Calculated properties

hybrid DFT (HSE06) run on copper(II) tantalate (CuTa₂O₆) (P2₁/c) finished: magnetization M = 0.0 μB/atom
DFT (r2SCAN) run on GeNi₂Si (P2₁/m) finished: formation enthalpy = -0.4 eV/atom